Simulation summary

With r²SCAN, we obtain for V5Mo4Zn [P4/mmm, #123] a bulk elastic modulus of 198 GPa. Calculations on C6H6Cl2FeN2S2 [C2/c, #15] with r2SCAN+rVV10 yield a bulk elastic modulus of 19 GPa. With r²SCAN, we obtain for Bi10Mo3O24 [C2] a bulk elastic modulus of 62 GPa. With r2SCAN+rVV10, we obtain for Rb3Ta2AsS11 [Cc, #9] a bulk elastic modulus of 20 GPa. Calculations on As2P [C2/m, #12] with r2SCAN+rVV10 yield a bulk elastic modulus of 23 GPa. With r²SCAN, we obtain for HfNbMoAl [F-43m] a bulk elastic modulus of 168 GPa. Calculations on Ag4BiP10 [R3m] with r²SCAN yield a bulk elastic modulus of 60 GPa. Calculations on CaAsP [Pm, #6] with r²SCAN yield a bulk elastic modulus of 55 GPa.